Calculated properties

Within DFT (r2SCAN), an H atom (neighbours Ga at 1.54 Å (which has 3 O); nearest O at 2.50 and 2.58 Å) at interstitial H (charge -1; as H on metal; nearest metals Ga at 1.5 Å, Ga at 2.6 Å, Ga at 2.6 Å, In at 2.9 Å and Zn at 3.2 Å) in non-crystalline In–Ga–Zn oxide with [In]:[Ga]:[Zn] = 1:4:1 (remark: such values missed their lab check, which had only other elements; a learned potential made the glass; usually not the lowest form at this charge; includes a lasting rearrangement of the glass) is found to have an electric quadrupole coupling constant C_Q of the ²H nucleus of 0.079 MHz and an asymmetry parameter η of the electric field gradient tensor of 0.05.

An H atom (of a hydroxyl; nearest O at 0.990 and 1.67 Å; its O has Ga at 1.89 Å (which has 5 O), In at 2.10 Å (6 O), Zn at 2.27 Å (5 O)) at interstitial H (charge +1; as a hydroxyl; nearest metals Ga at 2.4 Å, Ga at 2.5 Å, Ga at 2.6 Å, In at 2.8 Å and Zn at 2.8 Å) in non-crystalline In–Ga–Zn oxide with [In]:[Ga]:[Zn] = 2:3:1 was studied in HSE06 on r²SCAN geometries (remark: such values missed their lab check, which had only other elements; a learned potential made the glass), where its electric quadrupole coupling constant C_Q of the ²H nucleus equals 0.211 MHz and its asymmetry parameter η of the electric field gradient tensor equals 0.04.

An H atom (neighbours Ga at 1.57 Å (which has 3 O), Ga at 2.02 Å (4 O); nearest O at 2.52 and 2.52 Å) at an O vacancy holding one H (charge -1; as H on metal; the missing O was bonded to 1 In and 2 Ga; nearest metals Ga at 1.9 Å, Ga at 2.0 Å, In at 2.3 Å, In at 3.0 Å and Zn at 3.5 Å) in non-crystalline In–Ga–Zn oxide with [In]:[Ga]:[Zn] = 2:1:1 was studied in DFT (r2SCAN) (remark: such values missed their lab check, which had only other elements; a learned potential made the glass; it may ionize in a larger cell; metals trap two of the electrons, and in HSE06 such forms are almost never as stable as charge +1), where its electric quadrupole coupling constant C_Q of the ²H nucleus equals 0.085 MHz and its asymmetry parameter η of the electric field gradient tensor equals 0.11.

An H atom (of a hydroxyl; nearest O at 1.032 and 1.50 Å; its O has Zn at 1.90 Å (which has 4 O), Zn at 1.95 Å (4 O), Zn at 2.03 Å (5 O)) at interstitial H (charge +1; as a hydroxyl; nearest metals Zn at 2.3 Å, Zn at 2.4 Å, Zn at 2.5 Å, Ga at 2.6 Å and In at 2.9 Å) in a-InGaZnO4 cooled at a rate of 3 × 10¹² K/s was studied in LAK on r²SCAN geometries (remark: such values missed their lab check, which had only other elements; a learned potential made the glass; includes a lasting rearrangement of the glass), where its electric quadrupole coupling constant C_Q of the ²H nucleus equals 0.123 MHz and its asymmetry parameter η of the electric field gradient tensor equals 0.07.

Within LAK on r²SCAN geometries, an H atom (neighbours Ga at 1.65 Å (which has 3 O), Zn at 1.75 Å (3 O); nearest O at 2.54 and 2.62 Å) at an O vacancy holding two H (charge 0; as two H on metals; the missing O was bonded to 2 In, 1 Ga and 1 Zn; nearest metals Zn at 1.7 Å, Ga at 2.0 Å, In at 2.8 Å, In at 2.8 Å and In at 3.2 Å) in amorphous In-Ga-Zn oxide (In:Ga:Zn = 3:2:1) (remark: such values missed their lab check, which had only other elements; a learned potential made the glass; includes a lasting rearrangement of the glass) is found to have an electric quadrupole coupling constant C_Q of the ²H nucleus of 0.089 MHz and an asymmetry parameter η of the electric field gradient tensor of 0.08.

An H atom (of a hydroxyl; nearest O at 0.979 and 1.96 Å; its O has Zn at 2.06 Å (which has 4 O), Zn at 2.07 Å (4 O), In at 2.18 Å (6 O)) at interstitial H (charge +1; as a hydroxyl; nearest metals Zn at 2.3 Å, Zn at 2.5 Å, Zn at 2.5 Å, Zn at 2.5 Å and In at 2.6 Å) in amorphous In-Zn oxide (In:Zn = 1:3) was studied in LAK on r²SCAN geometries (remark: such values missed their lab check, which had only other elements; a learned potential made the glass), where its electric quadrupole coupling constant C_Q of the ²H nucleus equals 0.250 MHz and its asymmetry parameter η of the electric field gradient tensor equals 0.06.

Within DFT (r2SCAN), an H atom (neighbours Ga at 1.58 Å (which has 3 O), Zn at 2.10 Å (4 O); nearest O at 2.49 and 2.60 Å) at interstitial H (charge -1; as H on metal; nearest metals Ga at 1.6 Å, Zn at 2.1 Å, Zn at 2.8 Å, Ga at 2.9 Å and Zn at 3.5 Å) in Ga-Zn-O in the amorphous phase (Ga:Zn at. ratio 2:1) (remark: such values missed their lab check, which had only other elements; a learned potential made the glass; usually not the lowest form at this charge; includes a lasting rearrangement of the glass) is found to have an electric quadrupole coupling constant C_Q of the ²H nucleus of 0.069 MHz and an asymmetry parameter η of the electric field gradient tensor of 0.15.

Within LAK on r²SCAN geometries, an H atom (neighbours In at 1.81 Å (which has 4 O), In at 2.19 Å (5 O); nearest O at 2.65 and 2.65 Å) at an O vacancy holding one H (charge -1; as H on metal; the missing O was bonded to 3 In and 1 Ga; nearest metals In at 2.2 Å, In at 2.6 Å, Ga at 2.7 Å, In at 2.8 Å and In at 3.3 Å) in non-crystalline In–Ga–Zn oxide with [In]:[Ga]:[Zn] = 5:1:6 (remark: such values missed their lab check, which had only other elements; a learned potential made the glass; it may ionize in a larger cell; metals trap two of the electrons, and in HSE06 such forms are almost never as stable as charge +1) is found to have an electric quadrupole coupling constant C_Q of the ²H nucleus of 0.047 MHz and an asymmetry parameter η of the electric field gradient tensor of 0.40.

Within LAK on r²SCAN geometries, an H atom (neighbours Ga at 1.65 Å (which has 4 O), Zn at 1.79 Å (4 O); nearest O at 2.35 and 2.36 Å) at an O vacancy with one H 3.3 Å away (charge -1; as H on metal; the missing O was bonded to 2 Ga and 1 Zn; the metals nearest to the vacant site are In at 1.5 Å, Ga at 1.8 Å, Zn at 2.1 Å, In at 3.2 Å and Ga at 3.3 Å) in non-crystalline In–Ga–Zn oxide with [In]:[Ga]:[Zn] = 1:2:1 (remark: such values missed their lab check, which had only other elements; a learned potential made the glass; metals trap two of the electrons, and in HSE06 such forms are almost never as stable as charge +1) is found to have an electric quadrupole coupling constant C_Q of the ²H nucleus of 0.069 MHz and an asymmetry parameter η of the electric field gradient tensor of 0.18.

An H atom (neighbours Zn at 1.66 Å (which has 3 O), Zn at 1.69 Å (2 O); nearest O at 2.63 and 2.93 Å) at an O vacancy holding one H (charge -1; as H on metal; the missing O was bonded to 1 Ga and 2 Zn; nearest metals Zn at 1.4 Å, Ga at 1.6 Å, Zn at 2.3 Å, Zn at 3.2 Å and Zn at 3.3 Å) in Ga-Zn-O in the amorphous phase (Ga:Zn at. ratio 1:2) was studied in DFT (r2SCAN) (remark: such values missed their lab check, which had only other elements; a learned potential made the glass; metals trap two of the electrons, and in HSE06 such forms are almost never as stable as charge +1), where its electric quadrupole coupling constant C_Q of the ²H nucleus equals 0.063 MHz and its asymmetry parameter η of the electric field gradient tensor equals 0.42.

An H atom (neighbours In at 1.81 Å (which has 5 O), In at 1.91 Å (4 O); nearest O at 2.62 and 2.63 Å) at interstitial H (charge -1; as H on metal; nearest metals In at 1.8 Å, In at 1.9 Å, In at 3.0 Å, In at 3.4 Å and Zn at 3.7 Å) in In-Zn-O in the amorphous phase (In:Zn at. ratio 2:1) was studied in DFT (r2SCAN) (remark: such values missed their lab check, which had only other elements; a learned potential made the glass; usually not the lowest form at this charge; includes a lasting rearrangement of the glass), where its electric quadrupole coupling constant C_Q of the ²H nucleus equals 0.060 MHz and its asymmetry parameter η of the electric field gradient tensor equals 0.30.

Within HSE06 on r²SCAN geometries, an H atom (of a hydroxyl; nearest O at 0.971 and 2.19 Å; its O has Ga at 2.19 Å (which has 6 O), In at 2.25 Å (5 O), In at 2.31 Å (6 O)) at interstitial H (charge +1; as a hydroxyl; nearest metals Ga at 2.5 Å, In at 2.6 Å, Ga at 2.6 Å, In at 2.6 Å and Ga at 2.7 Å) in In-Ga-O in the amorphous phase (In:Ga at. ratio 1:5) (remark: such values missed their lab check, which had only other elements; a learned potential made the glass) is found to have an electric quadrupole coupling constant C_Q of the ²H nucleus of 0.281 MHz and an asymmetry parameter η of the electric field gradient tensor of 0.02.